DFT results

trigonal Cu<sub>2</sub>Zn<sub>3</sub> (P-3m1), on the lattice of Cu2Al3 / r²SCAN / ρ<sub>0</sub> × λ (∥ c) 7.787 10⁻¹⁶ Ω m²
trigonal HfTa<sub>2</sub>S<sub>4</sub>Se<sub>2</sub> (P-3m1) / r²SCAN (remark: doubtful: it includes the strain energy of another functional's geometry) / ΔH<sub>f</sub> -1.28 eV per atom
hexagonal HfSi (P6<sub>3</sub>/mmc) / r2SCAN+rVV10 (remark: doubtful: it includes the strain energy of another functional's geometry) / ΔH<sub>f</sub> -0.18 eV per atom; vs lab value: HfSi (Pnma): formation enthalpy = -0.73719 eV/atom
trigonal TePI (P3m1) / PET-MAD-S 1.6+D3(BJ) (machine-learned potential) / stiffness matrix element C44 11.46 GPa / Voigt-Reuss-Hill Poisson ratio ν<sub>VRH</sub> 0.249
monoclinic Cd<sub>2</sub>Pb<sub>2</sub>PSb<sub>3</sub> (C2) / LAK (remark: doubtful: it includes the strain energy of another functional's geometry) / ΔH<sub>f</sub> -0.02 eV per atom
Ag2Cu (P63/mmc) / GGA-PBEsol / ρ<sub>0</sub> × λ (∥ c) 8.452 10⁻¹⁶ Ω m²
orthorhombic W<sub>3</sub>RhAl<sub>4</sub> (Cmmm) / PET-OMat-S (machine-learned potential) / lowest zone-centre optic mode frequency (negative when imaginary) 59.85 cm-1
orthorhombic Ca<sub>4</sub>NSbTe (Cmcm) / PET-OMat-S (machine-learned potential) / lowest zone-centre optic mode frequency (negative when imaginary) 75.70 cm-1 / lattice thermal conductivity at 300 K, averaged over x, y and z 3.223 W m-1 K-1 / mean κ<sub>lat</sub> of the monoisotopic crystal at T = 300 K 3.254 W m-1 K-1
monoclinic BaSr<sub>3</sub>Mg<sub>2</sub>Sb<sub>4</sub> (Cm) / r²SCAN / mean interatomic distance between antimony and its 2 nearest neighbouring atoms 2.941 Å
monoclinic Cs<sub>2</sub>Cd<sub>2</sub>SSe<sub>2</sub> (C2/m), +1% biaxial strain in the (100) plane / HSE / lowest zone-centre optic mode frequency (negative when imaginary) 28.90 cm-1
tetragonal NbMoSi<sub>4</sub> (P4/mmm) / SevenNet-0 (machine-learned potential) / stiffness matrix element C44 48.30 GPa / Voigt-Reuss-Hill Poisson ratio ν<sub>VRH</sub> 0.358 / polycrystalline longitudinal elastic wave velocity v<sub>l</sub> 6.702 km/s / polycrystalline shear wave velocity 3.149 km/s / Debye temperature from elastic wave velocities 434.6 K
tetragonal TaNi<sub>6</sub>Ga (P4/mmm) / r2SCAN+rVV10 / volume per atom 11.4 Å³/atom
hexagonal HfCoP (P-62m) / TPSS (remark: doubtful: it includes the strain energy of another functional's geometry) / ΔH<sub>f</sub> -1.07 eV per atom
orthorhombic Y<sub>2</sub>ZrScP<sub>2</sub> (Immm), +1.6% biaxial strain in the (001) plane / HSE / volume per atom 21.2 Å³/atom
Ga3AlN3As (Pm), -1.2% biaxial strain in the (001) plane / r²SCAN (remark: without LO-TO splitting) / ω<sub>max</sub>(Γ) 650 cm-1
orthorhombic NbAu (Cmme) / vdW-DF3-opt1 / ΔH<sub>f</sub> -0.14 eV per atom